When rhombohedral MgB2GeO6 (R-3) (+1.5% isotropic strain within the (11-20) plane) is calculated with LDA, the calculated VBM–CBM gap is 4.35 eV.